Simulation summary

low-density non-crystalline InGaZnO₄ (mass density 5.24 g/cm³), O atom (neighbours In at 2.07 Å (which has 4 O), Ga at 2.07 Å (5 O), Zn at 2.09 Å (4 O), Zn at 2.13 Å (3 O); 2.93 Å from the defect) at an O vacancy (charge +1; the missing O was bonded to 1 In and 2 Zn; nearest metals Zn at 1.7 Å, In at 2.2 Å, Zn at 2.3 Å, Zn at 3.7 Å and In at 4.0 Å) | r²SCAN (remark: not checked against measurements; a learned potential made the glass; this form is never the stable one in HSE06) | isotropic ¹⁷O hyperfine constant a_iso -29.0 MHz | ¹⁷O hyperfine principal value (smallest in magnitude) -20.7 MHz | intermediate-magnitude principal value of the ¹⁷O hyperfine tensor -20.9 MHz | largest-magnitude principal component of the oxygen-17 hyperfine interaction -45.3 MHz